DFT results

- rhombohedral cesium lead trifluoride, neutral fluorine-site vacancy, 30-atom supercell: DD-RSH-CAM calculated maximum bandgap in the neighbourhood of the Fermi energy 2.648 eV, calculated E_LUMO − E_HOMO 2.453 eV, M_tot per cell 1 μ_B, maximum site-projected spin moment 0.270 μ_B
- anti-rutile dititanium nitride, indium on the titanium site, 1 out of 16: r2SCAN average DOS within approximately ±0.4 eV of the Fermi level 0.512 states/eV per atom
- tantalum ditelluride (TaTe₂), bismuth on the tantalum site in a sheet, 1 out of 12: mBEEF (remark: doubtful: it includes the strain energy of another functional's geometry) ΔE_sub 1.47 eV
- monoclinic Pt₃Si(1 1 0) slab, 13.6 Å thin film: r2SCAN electron work function 5.43 eV
- Tl₂SeI₄(1 0 1) slab in No. 139, 17.6 Å thin film: HSE06 average nearest-neighbor distance 3.017 Å, film thickness t from the outermost nuclear positions 15.21 Å, shortest interatomic distance d_min 2.735 Å
- Hf₂NiAsP(101̄0) slab in No. 194, 9.8 Å thin film: r2SCAN+rVV10 electron work function 3.97 eV
- Cu₂₁SiGe₂ in No. 71: PBEsol longitudinal acoustic velocity (polycrystalline average) 5.115 km/s, S-wave velocity of the polycrystalline material 2.445 km/s, Debye temperature (elastic) 361.3 K
- Hf₂NbTe₂ in No. 139, neutral antisite tellurium on the hafnium sublattice, vs. pure elements, 25 atoms/cell: r2SCAN+D3(BJ) ΔEf 1.11 eV
- VNi₅ in No. 65: PET-OMat-S (machine-learned potential) polycrystalline shear modulus in the Voigt-Reuss-Hill approximation 94.78 GPa, Young's modulus (Voigt–Reuss–Hill average) 245.7 GPa, polycrystalline Poisson's ratio ν (Hill average) 0.296, longitudinal acoustic velocity (polycrystalline average) 6.152 km/s, S-wave velocity of the polycrystalline material 3.310 km/s, Debye temperature (elastic) 494.4 K
- HfZr₇Pt₂Cu₂ in No. 8: r2SCAN average DOS within approximately ±0.4 eV of the Fermi level 0.705 states/eV per atom
- VCu₃O₆ in No. 36: LDA average DOS within approximately ±0.4 eV of the Fermi level 0.522 states/eV per atom, maximum site-projected spin moment 0.000 μ_B
- tetragonal diiron boride in No. 140, gold on the iron site, 1 out of 16: HISS average DOS within approximately ±0.4 eV of the Fermi level 0.245 states/eV per atom, spin polarization near EF -4.49 %, M_tot per cell 39.6 μ_B, maximum site-projected spin moment 3.010 μ_B
- In3Ga4P2As5 in Cm: MACE-MPA-0 (machine-learned potential) polycrystalline shear modulus in the Voigt-Reuss-Hill approximation 27.82 GPa, Young's modulus (Voigt–Reuss–Hill average) 72.45 GPa, highest phonon frequency at q = 0 for the cell used in the calculation 332.8 1/cm, polycrystalline Poisson's ratio ν (Hill average) 0.302, Vickers hardness predicted by an empirical model 4.201 GPa, longitudinal acoustic velocity (polycrystalline average) 4.448 km/s
- Rh₂Au₃Zn₄(101̄0) slab in No. 164, 3.7 Å thin film: r2SCAN (remark: doubtful) average DOS within approximately ±0.2 eV of the Fermi level 0.355 states/eV per atom
- Sr₂Pd, (001) film, roughly 10 Å in thickness, outermost Sr sites occupied by La: PBEsol+SOC electron work function 2.56 eV
- PdCuSn₄ in No. 69, neutral antisite palladium on the copper sublattice, vs. pure elements, 24 atoms/cell: HSE06 (remark: doubtful: it includes the strain energy of another functional's geometry) ΔEf -1.43 eV